r2SCAN+rVV10 gives CuS2Br6(11-3) (P-1) a vacuum work function of 5.74 eV.

PBEsol gives Ho2Re2C3(31-1) (C2/m) a vacuum work function of 3.64 eV.

r2SCAN predicts that the (10-17) surface of Y2SiTe (R-3m) has a vacuum work function of 4.24 eV.

r2SCAN predicts that MgAg2(010) (Cmcm) has a vacuum work function of 4.17 eV.

r2SCAN predicts that Sc5SiTe5(001) (C2/m) has a vacuum work function of 4.53 eV.

r2SCAN predicts that InZr4S8(0001) (R-3m) has a vacuum work function of 4.30 eV.

r2SCAN gives ScHf3(21-30) (P6_3/mmc) a vacuum work function of 3.35 eV.

r2SCAN+rVV10 predicts that Sc3AsTe(10-1) (P2_1/m) has a vacuum work function of 3.30 eV.

r2SCAN predicts that VW2Mo2(31-1) (C2/m) has a vacuum work function of 3.71 eV.

r2SCAN+rVV10 gives In5Te(101) (P-1) a vacuum work function of 4.12 eV.

r2SCAN gives Hf4GaSi(101) (P4/mcc) a vacuum work function of 3.62 eV.

r2SCAN+rVV10 gives the (40-3) surface of Ta6Nb5 (C2/m) a vacuum work function of 4.81 eV.